binary-encounter-Bethe (BEB) theory on G0W0 levels//ωB97X-D3(BJ) predicts that gaseous CHF2OCH3 (name: difluoromethyl methyl ether) (remark: not checked against measurements) has an electron energy at which the ionization cross section peaks of 100 eV.
DFT (r2SCAN) gives an O atom (bonded to 2 In and 2 Zn; 3.84 Å from the defect) at interstitial H (charge -1; as a hydroxyl; nearest metals Zn at 2.3 Å, Zn at 2.4 Å, In at 2.8 Å, Zn at 3.0 Å and In at 3.0 Å) in amorphous indium zinc oxide with an atomic In:Zn ratio of 1:2 (remark: not checked against measurements; a learned potential made the glass; it may ionize in a larger cell; metals trap two of the electrons, and in HSE06 such forms are almost never as stable as charge +1; without the cell's charged background, about 0.2 eV higher per unit of positive charge; with the core hole its sign may differ) an O 1s binding energy shift without final-state effects, relative to the O average in the defect-free film of 0.12 eV and an initial-state oxygen 1s core-electron binding energy minus that of the same atom without the defect of 0.06 eV.
harmonic transition-state theory on optB88-vdW//rev-vdW-DF2 predicts that the reaction Al(CH3)3* → Al(CH3)2* + CH3* on Mo(110) precovered with 2.9 (CH3)3CN per nm² (1.75 nm² cell) (remark: the same calculation in rev-vdW-DF2 missed its lab check on clean surfaces' barriers; an adsorbed state may be short-lived; may be too fast, as any rise to the separated fragments isn't counted) has a log10 k<sub>f</sub>(200 °C) in s⁻¹ of 11.2, a log10 k<sub>f</sub>(300 °C) in s⁻¹ of 11.4 and a log10 k<sub>f</sub>(400 °C) in s⁻¹ of 11.6.
DFT (r2SCAN) predicts that the 36 In atoms in amorphous In-Ga-Zn oxide (In:Ga:Zn = 3:2:1) (defect-free, quenched sample 8) (remark: not checked against measurements; a learned potential made the glass) has a σ of the initial-state In 1s CLS over atoms of 0.26 eV, a minimum initial-state ΔBE(In 1s) referenced to the average BE of -0.42 eV and an initial-state E<sub>B</sub>,max − ⟨E<sub>B</sub>⟩ for the In 1s level of these atoms of 0.68 eV.